Computed values

| formula | space group | case | functional | electronic DOS in a window of about ±0.4 eV centered on the Fermi energy [states/eV per atom] |
|---|---|---|---|---|
| tetragonal MgScPd6 | P4/mmm | neutral magnesium-on-scandium antisite defect (Mg_Sc), 32-atom cell | vdW-DF3-opt1 | 0.837 |